{"formula": "SiBr₃⁺ formation from gas-phase SiFBr₃ (e⁻ + SiFBr₃ → SiBr₃⁺ + F + 2e⁻)", "xc": "ωB97M-V//ωB97X-D3(BJ)", "remark": "not checked against measurements", "thermochemical threshold at 0 K [eV]": 13.96}
{"formula": "isolated neutral Si–Zn atom pair", "case": "zero of energy at infinitely separated atoms, lowest electronic state obtained", "xc": "scalar-relativistic r2SCAN", "remark": "not checked against measurements", "interatomic potential energy U(r) at r = 0.2 Å [eV]": 8018.1, "interatomic potential energy U(r) at r = 0.25 Å [eV]": 5037.0, "interatomic potential energy U(r) at r = 0.3 Å [eV]": 3292.3, "interatomic potential energy U(r) at r = 0.35 Å [eV]": 2224.6, "interatomic potential energy U(r) at r = 0.4 Å [eV]": 1545.1, "interatomic potential energy U(r) at r = 0.45 Å [eV]": 1107.4}
{"formula": "one Na atom on free-standing monolayer 1H-WS2 with two S vacancies, one in each face and as close as they can be", "xc": "rev-vdW-DF2 on r2SCAN+rVV10 geometries", "remark": "the same calculation in r2SCAN+rVV10 missed its lab check", "adsorption energy at the most stable site, relative to the isolated atom (positive = bound) [eV]": 1.87, "saddle-point energy for permeation relative to the free atom [eV]": 5.51, "energy relative to an adatom on the pristine sheet at its deepest site [eV]": -1.11, "relative energy of the pass-through transition state (zero: adatom on pristine sheet) [eV]": 6.26}
{"formula": "GaSb (gallium(III) antimonide)", "sg": "F-43m", "case": "γ-line for a rigid shift of 1/2[1-10] on the (110) plane", "xc": "r²SCAN", "remark": "not checked against measurements", "unstable stacking-fault energy, also relaxed sideways [mJ/m²]": 1173, "normalised shear displacement at the peak of the γ-line, relaxed laterally and along the normal": 0.5}
{"formula": "an extra K atom in organosilicate glass (SiCOH) with CH2 as a quarter of its bridges", "case": "Fermi level at mid-gap", "xc": "HSE06 on r2SCAN geometries", "remark": "not checked against measurements; the glass is a bond-switching model", "lowest-energy charge state [e]": 1}
{"formula": "monoclinic (P21/c) ZrO2 with Y on 6.25% of the cation sites and compensating vacancies on 1.56% of the O sites", "case": "clamped to the polar phase's (111) plane at +2% biaxial strain, in its own lowest orientation, one quasi-random Zr30Y2O63 cell", "xc": "r²SCAN", "remark": "not checked against measurements", "smallest of the three pseudocubic lattice parameters [angstrom]": 5.018, "intermediate pseudocubic lattice constant [angstrom]": 5.173, "maximum pseudocubic lattice parameter [angstrom]": 5.355}
{"formula": "Zr₄NiP", "sg": "P4/mcc", "case": "structure optimized with r2SCAN", "xc": "LAK + Boltzmann transport with a constant relaxation time", "remark": "the same calculation in r2SCAN missed its lab check on Hall coefficients for a constant mean free path", "normal Hall coefficient at 295 K (low field along a, negative for n-type conduction) [×10⁻¹⁰ m³/C]": 3.53, "normal Hall coefficient at 295 K in a weak magnetic field parallel to c (negative for n-type conduction) [×10⁻¹⁰ m³/C]": -4.86, "orientationally averaged weak-field ordinary Hall coefficient at 295 K [×10⁻¹⁰ m³/C]": 0.733}
{"formula": "gas-phase ligand-exchange reaction Rh(CH₂CHCH₂)(CO)₂ + BH₃ → RhH(CO)₂ + BH₂CH₂CHCH₂", "xc": "ωB97M-V//ωB97X-D3(BJ)", "remark": "not checked against measurements", "TS enthalpy at 298 K relative to separated reactants (singlet pathway, step 1 of 2) [kJ/mol]": -13.9}
{"formula": "reaction TaCl5(g) + 3/2 [AlCl3]2(g) + 7 H2(g) → Al3Ta(s) + 14 HCl(g)", "xc": "r2SCAN+rVV10//rev-vdW-DF2", "remark": "this method missed its lab check, putting depositions too far uphill", "electronic energy of reaction [eV]": 14.22, "free energy of reaction, ΔGr, at 200 °C and a partial pressure of 1 bar for each gas [eV]": 11.05, "free energy of reaction, ΔGr, at 300 °C and a partial pressure of 1 bar for each gas [eV]": 10.39, "free energy of reaction, ΔGr, at 400 °C and a partial pressure of 1 bar for each gas [eV]": 9.74}
{"formula": "isolated neutral Ta–Re atom pair", "case": "lowest unrestricted SCF solution located", "xc": "scalar-relativistic r2SCAN", "remark": "spin-contaminated, so the true ground state's may differ", "twice the total spin projection (2S_z) at 0.8 Å": 0.00, "twice the total spin projection (2S_z) at 0.9 Å": 0.00, "twice the total spin projection (2S_z) at 1 Å": 0.00, "twice the total spin projection (2S_z) at 1.1 Å": 0.00, "twice the total spin projection (2S_z) at 1.2 Å": 0.00, "twice the total spin projection (2S_z) at 1.3 Å": 0.00}
{"formula": "α-cristobalite SiO2(101) with 4.9 OCH3 per nm²", "case": "band of the O-C stretch of CH3 bonded to O (mixed with the Si-O stretch of O bonded to C and Si; skeletal bend at Si bonded to four O; 8 modes per cell), 1.6 nm² cell", "xc": "rev-vdW-DF2", "remark": "not checked against measurements", "IR intensity per cell with the field normal to the surface [km/mol]": 520}
{"formula": "non-crystalline In–Ga–Zn oxide with [In]:[Ga]:[Zn] = 1:3:2", "case": "O atom (bonded to 1 In, 1 Ga and 1 Zn; 3.97 Å from the defect) at interstitial H (charge -1; as a hydroxyl; nearest metals Ga at 2.5 Å, Zn at 2.5 Å, Ga at 2.6 Å, In at 3.0 Å and Zn at 3.4 Å)", "xc": "LAK on r2SCAN geometries", "remark": "such values missed their lab check; a learned potential made the glass; metals trap two of the electrons, and in HSE06 such forms are almost never as stable as charge +1", "¹⁷O C_Q [MHz]": 4.39}